Simulation summary

RPBE on rescaled PBEsol geometries predicts that the (20-21) facet of Co (cobalt metal) [#194] (unreconstructed stepped surface, (10-10) terraces with closely spaced top two planes, edge termination second lowest in PBEsol energy, with 6-fold coordinated Co as its least coordinated atom) (remark: not checked against measurements) has a work function of 4.15 eV. In the lab, Co (hcp, P63/mmc) shows a work function of 5 eV.